Formula; Space group; Functional; Result
Ti2Pt; C2/m; r2SCAN+SOC; V/N 15.8 Å³/atom
ZrMoN; P4/nmm; SG4; "mean density of states in a window of roughly ±0.2 eV centred on EF 0.436 states/eV per atom; G_Hill 146.2 GPa; Hill Young's modulus EH 370.3 GPa; c11 467.2 GPa; c12 163.0 GPa; c13 158.7 GPa"